First-principles data

DFT-r2SCAN predicts that a 2D form of ordered BiSbSeS0.5Te1.5 has an energy of mixing from Bi2Sb2Se3Te3 and Bi2Sb2S3Te3 as such sheets of -1.154 meV/atom.

DFT (LDA) predicts that an indium atom occupying a tin lattice site in tetragonal stannous oxide (1 out of 16) (remark: doubtful: it includes the strain energy of another functional's geometry) has a substitution energy of 0.36 eV.

DFT-PBEsol gives LiAlTe2 (space group I-42d) a volume of 29.6 Å³ per atom.

SevenNet-l3i5 (machine-learned potential) predicts that ordered RuNiSn0.5Ge0.5Si (space group #6) (remark: doubtful: it relaxed to a cell whose proportions differ from the given one's by over 8%) has a bulk modulus of 161 GPa.